Simulation summary

At the PBE level, TiSe2O6 (space group P21/c) (under biaxial strain of +1.5% in the (100) plane) shows a lowest zone-center optical phonon frequency (negative if imaginary) of 24.20 cm⁻¹.